BeO9Si4 [Ccc2] was studied in DFT-r2SCAN, where its magnetic moment per atom equals 0.00 μ_B/atom.
AcH2LaN2Na2O2 [C2/m] was studied in DFT-r2SCAN, where its crystal density equals 5.34 g/cm^3 and its cohesive energy of the solid equals 4.50 eV atom⁻¹.
Within DFT-r2SCAN, AuGe2Ni6 [P-3m1] is found to have a V/N of 11.9 Å^3/atom.
GdH3LuO3Sc [Imm2] was studied in DFT-r2SCAN, where its crystal density equals 6.99 g/cm^3, its E_hull (compound itself excluded from the hull) equals 52 meV atom⁻¹ and its cohesive energy of the solid equals 5.50 eV atom⁻¹.
O12TeW3 [P1] was studied in DFT-r2SCAN, where its crystal density equals 7.16 g/cm^3, its E_hull (compound itself excluded from the hull) equals 15 meV atom⁻¹ and its cohesive energy of the solid equals 5.72 eV atom⁻¹.
The (111) surface of Fr2SrF4 [Pbam] was studied in r2SCAN+rVV10, where its specific surface energy equals 0.32 J m-2.
magnesium tantalate [P-31m] was studied in DFT-r2SCAN, where its crystal density equals 7.65 g/cm^3, its E_hull (compound itself excluded from the hull) equals 91 meV atom⁻¹ and its cohesive energy of the solid equals 6.87 eV atom⁻¹.
HgPtTe40Zn38 [Pm] was studied in r2SCAN+rVV10, where its E_hull (compound itself excluded from the hull) equals 27 meV atom⁻¹ and its total density of states (TDOS) at EF equals 0.08 per eV per atom.